DFT results

[rev-vdW-DF2] Cu2ZnAsS4 (I-42m) (remark: doubtful: it includes the strain energy of another functional's geometry): formation energy = -0.37 eV per atom
[B3LYP] HgBe3S3Se (R3m, No. 160): second-order elastic constant C33 = 184.7 GPa, second-order elastic constant C44 = 40.28 GPa, VRH Poisson's ratio = 0.252, aggregate compressional wave velocity VP = 5.311 km s⁻¹, transverse sound velocity vt of the polycrystalline aggregate = 3.058 km s⁻¹, θD from the mean sound velocity = 384.5 K
[r2SCAN] Pd6CuAu2Zn3 (Cmmm, No. 65): length of lattice vector a = 4.126 Å, lattice constant b = 12.38 Å, c-axis length = 6.870 Å, density = 12.23 g cm⁻³, average nearest-neighbor distance = 2.623 Å, min. Pd–1NN distance = 2.570 Å
[SOGGA] WV2TaC4 (Pmm2): mean atomic volume = 9.7 A^3/atom
[N12] VSi2I6 (C2/m, No. 12): mh* (harmonic average over directions) = 1.373 m_0, largest on-site spin moment = 2.557 μB
[HSE06] MgBiS2Br (C2/m, No. 12): mh* (harmonic average over directions) = 1.490 m_0, arithmetic mean of the Voigt and Reuss shear moduli = 23.69 GPa, VRH-averaged elastic modulus E = 58.22 GPa, VRH Poisson's ratio = 0.229, aggregate compressional wave velocity VP = 3.598 km s⁻¹, transverse sound velocity vt of the polycrystalline aggregate = 2.134 km s⁻¹
[r²SCAN+D3(BJ)] NbTe2H (R3m, No. 160): mean atomic volume = 20.3 A^3/atom
[r²SCAN+rVV10] SNF (P-421c, No. 114): mean atomic volume = 14.1 A^3/atom